First-principles data

Mg3Rh4As (Im-3m); r2SCAN; density: 8.20 g cm⁻³; formation energy ΔE<sub>cp</sub> relative to the most competing phases: -3 meV/atom; atomisation energy per atom: 4.32 eV per atom; N(E<sub>F</sub>): 0.24 per eV per atom
Li<sub>2</sub>AuGe (No. 216); r2SCAN; density: 7.99 g cm⁻³; atomisation energy per atom: 3.11 eV per atom; N(E<sub>F</sub>): 0.247 per eV per atom
ordered BeTe<sub>0.6</sub>Se<sub>0.4</sub> (No. 5); r2SCAN+rVV10; density: 4.83 g cm⁻³; formation energy ΔE<sub>cp</sub> relative to the most competing phases: 27 meV/atom; atomisation energy per atom: 3.86 eV per atom
Fe<sub>4</sub>Al<sub>3</sub> (No. 12); r2SCAN; density: 5.79 g cm⁻³; atomisation energy per atom: 4.34 eV per atom
Zr<sub>5</sub>Ge<sub>2</sub>Sb<sub>2</sub> (No. 64); r2SCAN+rVV10; density: 7.36 g cm⁻³; atomisation energy per atom: 5.77 eV per atom; N(E<sub>F</sub>): 0.382 per eV per atom
ordered MgSe<sub>0.5</sub>S<sub>0.5</sub> (No. 122); r2SCAN; density: 2.71 g cm⁻³; formation energy ΔE<sub>cp</sub> relative to the most competing phases: 22 meV/atom; atomisation energy per atom: 3.78 eV per atom
Gd<sub>2</sub>SnI<sub>2</sub> (No. 164); r2SCAN+rVV10; density: 6.34 g cm⁻³; formation energy ΔE<sub>cp</sub> relative to the most competing phases: -10 meV/atom; atomisation energy per atom: 4.27 eV per atom
Mg18Zn8TiO27 (R-3m); r2SCANh; density: 4.71 g cm⁻³; formation energy ΔE<sub>cp</sub> relative to the most competing phases: 78 meV/atom
NbNi31 (I4/mmm); r2SCAN; density: 9.25 g cm⁻³; formation energy ΔE<sub>cp</sub> relative to the most competing phases: 28 meV/atom; atomisation energy per atom: 4.72 eV per atom; N(E<sub>F</sub>): 1.22 per eV per atom
hexagonal PuAl3 (P63/mmc); r2SCAN; density: 7.01 g cm⁻³; formation energy ΔE<sub>cp</sub> relative to the most competing phases: 8 meV/atom; atomisation energy per atom: 3.88 eV per atom; N(E<sub>F</sub>): 0.80 per eV per atom; vs measured: density = 6.894 g/cm³ (hexagonal, form stable below 1188 K, X-ray density)
Sr3O(CO4) (I4/mcm); r2SCAN; density: 5.06 g cm⁻³; atomisation energy per atom: 5.64 eV per atom
V<sub>6</sub>AuAl (No. 200); r2SCAN; density: 7.71 g cm⁻³; formation energy ΔE<sub>cp</sub> relative to the most competing phases: 39 meV/atom; atomisation energy per atom: 4.54 eV per atom; N(E<sub>F</sub>): 1.20 per eV per atom